When the band of the Si-O stretch of O bonded to Hf and Si (mixed with the Hf-O stretch of O bonded to Hf and Si; one mode per cell) at the reacting site after the step O-HfCl3* + H2O → O-HfCl2(OH)* + HCl (earlier: HfCl4 binds at O-H and loses Cl as HCl) on (101) surface of α-cristobalite SiO₂ with 4.9 Q³ silanols/nm² (cell area 1.6 nm²) is calculated with rev-vdW-DF2 (remark: the product may have lower forms), the bond length averaged over the stretching bonds is 1.634 Å. When the band of the Si-H stretch of SiH3 bonded to Si (3 modes per cell) at the reacting site after the step SiH4(g) → SiH3* + H* (at two bonded surface atoms (bare Si and bare Si)) on otherwise H-covered Si(110) (1.3 nm² cell) is calculated with PBEsol (remark: the product may have lower forms), the bond length averaged over the stretching bonds is 1.500 Å.